Calculations on Nb<sub>4</sub>LiAlC<sub>2</sub> (P-6m2) with BLYP yield a DOS near E<sub>F</sub> (about ±0.2 eV) of 0.569 states/eV per atom.
Calculations on La2CuN3 (Immm) with PBEsol yield a DOS near E<sub>F</sub> (about ±0.2 eV) of 0.715 states/eV per atom and a maximum local spin moment of 0.000 Bohr magnetons.
Calculations on Ca<sub>2</sub>RuAsO<sub>6</sub> (C2/m) with MS-PBEl yield a DOS near E<sub>F</sub> (about ±0.2 eV) of 0.074 states/eV per atom, a spin polarization ratio near the Fermi energy of -91.14 % and a maximum local spin moment of 0.778 Bohr magnetons.
With LDA, we obtain for 1T-titanium diselenide (+0.75% uniaxial strain along [11-20]) a DOS near E<sub>F</sub> (about ±0.2 eV) of 0.324 states/eV per atom, a mean magnitude of the group velocity on the Fermi surface of 4.071 10⁵ m/s, an energy relative to the unstrained structure of 0.380 meV per atom and a uniaxial stress σ (positive in tension) of 0.836 GPa.